[r²SCANh] Ca23InPaW7O48 (space group P-1): energy of formation = -3.1 eV/atom
[a learned potential, on a structure that the potential relaxed and DFT didn't] Y5Si4 (space group #191): volume by a learned potential, on a structure that it relaxed and DFT didn't = 22.54 Å³ per atom, formation energy by a learned potential, on a structure that it relaxed and DFT didn't = -0.770 eV per atom, energy above rivals by a learned potential, on a structure that it relaxed and DFT didn't = 78 meV per atom
[r²SCAN+rVV10] NaAgSc2O4 (space group #194): mean electron mass = 4.04 m_e
[r²SCAN+rVV10] Mn3Pd2 (space group Cmcm): bulk modulus = 126 GPa
[HSE06 hybrid DFT] CaLu2HfSe6 (space group #63): computed band gap = 2.0 eV
[r2SCAN meta-GGA] Bi4AuMo2ReO16 (space group P1), (100) surface: adsorption energy of H2O on a metal or metalloid ion = -1.21 eV, adsorption energy of NH3 on a metal or metalloid ion = -2.11 eV
[r2SCAN meta-GGA] (101)-oriented Sc2P3N7 surface (space group #113): surface energy = 1.7 J/m2
[r2SCAN meta-GGA] HfNbO4 (space group #15): net moment = 0.0 μB/atom
[vdW-DF3-opt2] Sb3TeBr7 (space group #156): net moment = 0.0 μB/atom
[r²SCAN+rVV10] SrCaHf2O6 (space group Pmc21): energy of formation = -3.7 eV/atom
[r2SCAN meta-GGA] TiIr2 (space group #63): density = 16.29 g/cm³, energy above competing phases = 226 meV/atom, cohesive energy = 6.92 eV/atom, states at Fermi level = 0.94 per eV per atom
[HSE06 hybrid DFT] Ca2MgWO6 (space group R3): computed band gap = 5.0 eV
[r2SCAN meta-GGA] (10-14)-oriented Ra2CeOsO6 surface (space group #166) (remark: with the H2O split): adsorption energy of H2O on a metal or metalloid ion = -1.17 eV
[r²SCAN+rVV10] Ca4Bi9CdSbO30 (space group #143): volume = 14 Å³/atom
[r²SCAN+rVV10] MgHgTe2 (space group P3m1): shear modulus = 13 GPa, Young's modulus = 34 GPa
[r²SCAN+rVV10] (201)-oriented Se7S2 surface (space group #5): surface energy = 0.2 J/m2
[r2SCAN meta-GGA] Zr6Zn23Si (space group #225): density = 7.47 g/cm³, energy above competing phases = -27 meV/atom, cohesive energy = 2.76 eV/atom, states at Fermi level = 0.24 per eV per atom
[r2SCAN meta-GGA] K3NaRu2O8 (space group C2/c), (10-1) surface: surface energy = 0.4 J/m2
[r2SCAN meta-GGA] Hf2In (space group P63/mmc): shear modulus = 53 GPa, Young's modulus = 137 GPa
[r²SCAN+U] Y3MoO7 (space group #20) (remark: the magnetic order is undecided): largest atomic moment = 0.53 μB, magnetisation = 0.08 T, lead of parallel spins over the best other order = 0.0 meV per magnetic atom
[DFT (PBEsol)] ScCuSb (space group P63mc), (10-12) surface: surface energy = 1.2 J/m2
[HSE06 hybrid DFT] B25C6N25 (space group Imm2): computed band gap = 2.8 eV
[r2SCAN meta-GGA] CoNi12Ga2Sb (space group #123) (remark: the magnetic order is undecided): largest atomic moment = 2.07 μB, magnetisation = 0.00 T, size of the spin polarisation at Fermi level = 0.00 %, lead of parallel spins over the best other order = 0.0 meV per magnetic atom
[r²SCAN+rVV10] Ag6Be3Sn2MoTe11Cl (space group #8): volume = 29 Å³/atom
[r2SCAN meta-GGA] NiCu2Zn2 (space group #139): energy of formation = -0.1 eV/atom
[r2SCAN meta-GGA] Hf8Ge4Si6SbTe (space group #38): volume = 18 Å³/atom
[G₀W₀@r²SCAN (with r²SCAN's spin-orbit coupling added)] LuYO3 (space group R-3): computed least direct gap by G0W0 with spin-orbit coupling = 6.40 eV, computed excess of the least direct gap over the band gap by G0W0 with spin-orbit coupling = 0.02 eV
[r2SCAN meta-GGA] CoRh3 (space group #221), H interstitial: binding energy of one added H atom = -0.18 eV, volume that one added H atom takes up = 2.3 Å³, change of the cell's net moment with one H atom added = -0.23 μB, net moment lost on adding one H atom = 0.23 μB
[r2SCAN meta-GGA] Zr3TaN4 (space group #221): density = 9.09 g/cm³, energy above competing phases = 121 meV/atom, cohesive energy = 7.21 eV/atom, states at Fermi level = 0.36 per eV per atom
[r2SCAN meta-GGA] Ti2Fe4AlSiH (space group #47): density = 6.52 g/cm³, energy above competing phases = 100 meV/atom, cohesive energy = 4.63 eV/atom, states at Fermi level = 0.02 per eV per atom
[r2SCAN meta-GGA] Ti2BiN (space group #59): density = 7.58 g/cm³, energy above competing phases = 27 meV/atom, cohesive energy = 5.20 eV/atom, states at Fermi level = 0.67 per eV per atom
[r²SCAN+rVV10] SnTaS3 (space group P-1): shear modulus = 20 GPa, Young's modulus = 52 GPa